DFT results

cubic trivanadium silicide, applied [110]–[001] shear of +1.5%
functional: PBEsol+DMFT
largest lasting moment of a d shell in the paramagnet: 0.292 μB
largest instantaneous moment of a d shell: 1.875 μB
mass enhancement of the quasiparticles: 1.301

Ge6Ir4Mn (I-42m, tetragonal)
functional: PBEsol+DMFT
remark: not the ground state
largest lasting moment of a d shell in the paramagnet: 4.187 μB
largest instantaneous moment of a d shell: 4.251 μB

Fe6PbSi (R-3m, rhombohedral)
functional: PBEsol+DMFT
largest lasting moment of a d shell in the paramagnet: 2.322 μB
largest instantaneous moment of a d shell: 2.594 μB

Au4Mn2Zn3 (C2/m, monoclinic)
functional: PBEsol+DMFT
largest lasting moment of a d shell in the paramagnet: 3.678 μB
largest instantaneous moment of a d shell: 3.772 μB

Fe6O (P-31m, trigonal)
functional: PBEsol+DMFT
largest lasting moment of a d shell in the paramagnet: 2.225 μB
largest instantaneous moment of a d shell: 2.624 μB

Ti2TaMoSe8 (Cm)
functional: PBEsol+DMFT
largest lasting moment of a d shell in the paramagnet: 0.362 μB
largest instantaneous moment of a d shell: 1.811 μB
mass enhancement of the quasiparticles: 1.157

PSeV (Immm, orthorhombic), ε_biax = +2.25% in the (001) plane, all other strains zero
functional: PBEsol+DMFT
largest lasting moment of a d shell in the paramagnet: 0.510 μB
largest instantaneous moment of a d shell: 1.890 μB
mass enhancement of the quasiparticles: 1.457

CuFe3 (Pm-3m, cubic)
functional: PBEsol+DMFT
largest lasting moment of a d shell in the paramagnet: 1.685 μB
largest instantaneous moment of a d shell: 2.305 μB

Gd2CoAl4Si2 (I4/mmm)
functional: PBEsol+DMFT
largest lasting moment of a d shell in the paramagnet: 0.062 μB
largest instantaneous moment of a d shell: 1.291 μB
mass enhancement of the quasiparticles: 1.048

S8Sn2TiV (P-3m1, trigonal)
functional: PBEsol+DMFT
largest lasting moment of a d shell in the paramagnet: 0.894 μB
largest instantaneous moment of a d shell: 1.886 μB
mass enhancement of the quasiparticles: 1.829

1T-vanadium(IV) sulfide (P-3m1, trigonal)
functional: PBEsol+DMFT
largest lasting moment of a d shell in the paramagnet: 0.365 μB
largest instantaneous moment of a d shell: 1.807 μB
mass enhancement of the quasiparticles: 1.367

PdSiW (Pnma, orthorhombic)
functional: PBEsol+DMFT
largest lasting moment of a d shell in the paramagnet: 0.023 μB
largest instantaneous moment of a d shell: 0.791 μB
mass enhancement of the quasiparticles: 1.006